At the r2SCAN-D4//ωB97X-D3(BJ) level, the gas-phase DEA channel BCl3(OH2) + e⁻ → BCl3⁻ + H2O (remark: not checked against measurements) shows an Eth (thermochemical, 0 K) of -0.45 eV.
At the r2SCAN-D4//ωB97X-D3(BJ) level, the gas-phase dissociative electron attachment e⁻ + TiMeCl3 → TiMeCl2⁻ + Cl (remark: not checked against measurements) shows an Eth (thermochemical, 0 K) of 3.10 eV.
According to B2GP-PLYP-D3(BJ)//ωB97X-D3(BJ), the gas-phase dissociative electron attachment e⁻ + MoBr(CO) → Mo(CO)⁻ + Br (remark: not checked against measurements; a ground state's spin is unsure) has an Eth (thermochemical, 0 K) of 3.55 eV.
At the ωB97M-V//ωB97X-D3(BJ) level, the gas-phase dissociative ionization e⁻ + AlMe(CF3) → AlMe⁺ + CF3 + 2 e⁻ (remark: not checked against measurements) shows an Eth (thermochemical, 0 K) of 9.54 eV.
At the PBE0-D3(BJ)//ωB97X-D3(BJ) level, the formation of the Zn(NSi2H6)⁺/Cl⁻ ion pair in electron collisions with free ZnCl(NSi2H6) molecules (remark: not checked against measurements) shows an Eth (thermochemical, 0 K) of 9.12 eV.
According to r2SCAN-D4//ωB97X-D3(BJ), the EI fragmentation pathway RhBr + e⁻ → Rh⁺ + Br + 2e⁻ (gas phase) (remark: not checked against measurements; includes a large, rough spin-orbit shift; an atom's spin-orbit lowering may be too small) has an Eth (thermochemical, 0 K) of 10.86 eV.
According to ωB97M-V//ωB97X-D3(BJ), the gas-phase DEA channel FeH(CO)2 + e⁻ → FeH(CO)⁻ + CO (remark: not checked against measurements; a ground state's spin is unsure; spin-contaminated) has an Eth (thermochemical, 0 K) of -0.18 eV.
According to r2SCAN-D4//ωB97X-D3(BJ), the formation of the GaF2(C2H4)⁺/F⁻ ion pair in electron collisions with free GaF3(C2H4) molecules (remark: not checked against measurements) has an Eth (thermochemical, 0 K) of 9.64 eV.
According to CCSD(T)//ωB97X-D3(BJ), the gas-phase reaction e + BOBr → BBr + O⁺ + 2e (remark: not checked against measurements) has an Eth (thermochemical, 0 K) of 21.68 eV.
According to PBE0-D3(BJ)//ωB97X-D3(BJ), the gas-phase ion-pair formation e⁻ + AlMe2(iBu) → AlMe(iBu)⁺ + CH3⁻ + e⁻ (remark: not checked against measurements) has an Eth (thermochemical, 0 K) of 9.25 eV.
At the ωB97M-V//ωB97X-D3(BJ) level, the gas-phase dissociative ionization e⁻ + Hdmae → CH2NMe2⁺ + CH2OH + 2 e⁻ (parent molecule: 2-dimethylaminoethanol) shows an Eth (thermochemical, 0 K) of 8.85 eV.
At the PBE0-D3(BJ)//ωB97X-D3(BJ) level, the gas-phase dissociative electron attachment e⁻ + HiPr-fmd → (CH3)2CHNHCHNC(CH3)2 + H⁻ (parent molecule: N,N'-diisopropylformamidine) (remark: not checked against measurements) shows an Eth (thermochemical, 0 K) of 2.79 eV.
At the PBE0-D3(BJ)//ωB97X-D3(BJ) level, the gas-phase reaction e + TiClI → TiI + Cl⁺ + 2e (remark: not checked against measurements) shows an Eth (thermochemical, 0 K) of 17.90 eV.
According to ωB97M-V//ωB97X-D3(BJ), the gas-phase dissociative electron attachment e⁻ + MoCpCl → MoCp + Cl⁻ (remark: not checked against measurements) has an Eth (thermochemical, 0 K) of 1.72 eV.
At the B2GP-PLYP-D3(BJ)//ωB97X-D3(BJ) level, the gas-phase ion-pair formation e⁻ + Si(NMe2)(OMe)3 → Si(OMe)3⁺ + NMe2⁻ + e⁻ (remark: not checked against measurements) shows an Eth (thermochemical, 0 K) of 9.87 eV.
According to PBE0-D3(BJ)//ωB97X-D3(BJ), the gas-phase ion-pair formation e⁻ + Rh(Me-amd)(CO) → Rh(Me-amd)⁻ + CO⁺ + e⁻ (Me-amd: N,N'-dimethylacetamidinato) (remark: not checked against measurements; a ground state's spin is unsure) has an Eth (thermochemical, 0 K) of 16.10 eV.